Compound, Space group, System, Method, Remark, Result
hafnium molybdenum vanadium carbide HfMo2VC4, #123, -, r2SCAN meta-GGA, -, density of states within about 0.2 eV of the Fermi energy 0.459 states/eV per atom
intermetallic ZrNbMn2, #123, -, r2SCAN meta-GGA, -, density of states within about 0.2 eV of the Fermi energy 0.617 states/eV per atom; mean magnitude of the group velocity on the Fermi surface 4.550 10⁵ m/s; spin polarisation near the Fermi level -52.31 %; highest spin moment of any atom 0.645 μ_B
gallium tin selenide GaSnSe3, #162, +1.5% isotropic strain within the (0001) plane, DFT-LDA, -, density of states within about 0.2 eV of the Fermi energy 0.086 states/eV per atom; strain energy per atom 4.645 meV per atom; mean in-plane stress σ_∥ (positive = tensile) 1.943 GPa
copper vanadium sulfide Cu2VS4, #111, -, r2SCAN+D3(BJ), -, density of states within about 0.2 eV of the Fermi energy 0.773 states/eV per atom
nickel platinum boride NiPtB2, #119, at a pressure of 4.5 GPa, r2SCAN-L, -, density of states within about 0.2 eV of the Fermi energy 0.157 states/eV per atom; mean magnitude of the group velocity on the Fermi surface 5.740 10⁵ m/s
Y3LuB4, Cm, +1.6% biaxial strain in the (001) plane, MS-B86bl, doubtful: the cell isn't fully relaxed, density of states within about 0.2 eV of the Fermi energy 0.630 states/eV per atom; strain energy per atom 5.695 meV per atom; mean in-plane stress σ_∥ (positive = tensile) 3.226 GPa
tin germanide Sn3Ge2, #44, at a pressure of 2 GPa, DFT (PBEsol), -, density of states within about 0.2 eV of the Fermi energy 0.092 states/eV per atom
intermetallic SrRuNi, #74, -, HSE06 hybrid DFT, -, density of states within about 0.2 eV of the Fermi energy 0.595 states/eV per atom
intermetallic Zr4InGa, #12, -, r2SCAN meta-GGA, -, density of states within about 0.2 eV of the Fermi energy 0.644 states/eV per atom
cobalt platinum nitride Co3PtN, #221, "(001) in-plane biaxial strain of +2%, no out-of-plane cell relaxation", vdW-DF-cx, -, density of states within about 0.2 eV of the Fermi energy 1.125 states/eV per atom; spin polarisation near the Fermi level -70.49 %; highest spin moment of any atom 1.558 μ_B
ruthenium silver oxide RuAgO4, #82, -, OFR2, -, density of states within about 0.2 eV of the Fermi energy 0.660 states/eV per atom; spin polarisation near the Fermi level 66.86 %; highest spin moment of any atom 0.445 μ_B
Ag2CuSiTe4, I-42m, -, vdW-DF-cx, -, density of states within about 0.2 eV of the Fermi energy 0.510 states/eV per atom